Simulation summary

Crystal & Case & Functional & Remark & log10(k/s⁻¹) from the adsorbed state at 400 °C & log10(k/s⁻¹) from the adsorbed state at 600 °C & log10(k/s⁻¹) from the adsorbed state at 800 °C & log10(k/s⁻¹) from the adsorbed state at 1000 °C \\
\hline
otherwise Cl-covered Si(001)-2×1 & reaction NH3(g) → NH2* + H* (dissociative adsorption) at the two atoms of one dimer (bare Si and bare Si), 2.36 nm² cell & transition-state theory on rev-vdW-DF2//r2SCAN+rVV10 & r2SCAN+rVV10 missed its lab check on barriers & 6.2 & 7.8 & 8.8 & 9.5 \\